When an In atom (neighbours O at 2.09, 2.14, 2.17, 2.19, 2.22 and 2.50 Å; nearest metal Zn at 2.96 Å; 4.31 Å from the defect) at an O vacancy holding one H (charge 0; as H on metal; the missing O was bonded to 3 In and 1 Ga; nearest metals Ga at 1.9 Å, In at 2.3 Å, In at 2.5 Å, In at 2.8 Å and In at 2.9 Å) in amorphous InGaZnO4 of low density (5.53 g/cm³) is calculated with LAK on r2SCAN geometries (remark: not checked against measurements; a learned potential made the glass; the isotropic part lacks core polarization; this form is never the stable one in HSE06), the isotropic ¹¹⁵In hyperfine coupling is 31.3 MHz, the principal ¹¹⁵In hyperfine value (smallest in size) is 29.1 MHz, the principal ¹¹⁵In hyperfine value (middle in size) is 29.2 MHz and the principal ¹¹⁵In hyperfine value (largest in size) is 35.5 MHz.